Calculated properties

compound & space group & case & functional & result \\
\hline
AlB2-type CaGa2 & - & (11-20) surface plane, 4.3 Å thick film & GGA-PBEsol & near-Fermi-level density of states (DOS, window half-width ≈ 0.2 eV) 0.800 states/eV per atom \\
CoPt & Pmma, no. 51 & (001) surface plane, 9.1 Å thick film & AM05 & near-Fermi-level density of states (DOS, window half-width ≈ 0.2 eV) 1.311 states/eV per atom; spin polarization near EF -67.85 %; max. atomic spin moment ms 1.934 Bohr magnetons \\
Ti2Mo3 & C2/m, no. 12 & (100) surface plane, 19.0 Å thick film & GGA-PBEsol & near-Fermi-level density of states (DOS, window half-width ≈ 0.2 eV) 1.062 states/eV per atom \\
Cu3Al & Pmmn & (100) surface, 8.3 Å film & GGA-PBEsol & near-Fermi-level density of states (DOS, window half-width ≈ 0.2 eV) 0.382 states/eV per atom \\
alpha-TiO & C2/m, no. 12 & (100) surface plane, 5.3 Å thick film & GGA-PBEsol & near-Fermi-level density of states (DOS, window half-width ≈ 0.2 eV) 0.635 states/eV per atom \\
TiW2 & Fmmm, no. 69 & (100) surface plane, 6.3 Å thick film & GGA-PBEsol & near-Fermi-level density of states (DOS, window half-width ≈ 0.2 eV) 1.307 states/eV per atom \\
AlV & P-6m2, no. 187 & (11-20) surface plane, 5.5 Å thick film & GGA-PBEsol & near-Fermi-level density of states (DOS, window half-width ≈ 0.2 eV) 1.119 states/eV per atom \\
ThSi2 & I4_1/amd, no. 141 & - & GGA-PBEsol & near-Fermi-level density of states (DOS, window half-width ≈ 0.2 eV) 0.718 states/eV per atom \\
NbMoB4 & P6/mmm, no. 191 & (11-20) surface plane, 4.6 Å thick film & GGA-PBEsol & near-Fermi-level density of states (DOS, window half-width ≈ 0.2 eV) 0.226 states/eV per atom \\
K2Au3 & Immm & (100) surface, 9.7 Å film & GGA-PBEsol & near-Fermi-level density of states (DOS, window half-width ≈ 0.2 eV) 0.170 states/eV per atom \\
CrB-type YGe & Cmcm, no. 63 & (110) surface plane, 12.0 Å thick film & GGA-PBE & near-Fermi-level density of states (DOS, window half-width ≈ 0.2 eV) 0.657 states/eV per atom \\
NiRhCuAl & Pmm2, no. 25 & (110) surface plane, 8.6 Å thick film & r²SCAN & near-Fermi-level density of states (DOS, window half-width ≈ 0.2 eV) 0.809 states/eV per atom \\